Computed values

beta-OsP4 (space group P-1) was studied in DFT-LDA (remark: doubtful: it includes the strain energy of another functional's geometry), where its formation energy per atom equals -0.5 eV atom⁻¹.
NaSr2Pb2B3N6 (space group Fmmm, no. 69) was studied in HSE, where its formation energy per atom equals -0.6 eV atom⁻¹.
Pd2SiGe5P4 (space group P1, no. 1) was studied in GGA-PBEsol, where its formation energy per atom equals -0.2 eV atom⁻¹.
Pt3CuAl6 (space group P3m1, no. 156) was studied in optB88-vdW (remark: doubtful: it includes the strain energy of another functional's geometry), where its formation energy per atom equals -0.8 eV atom⁻¹.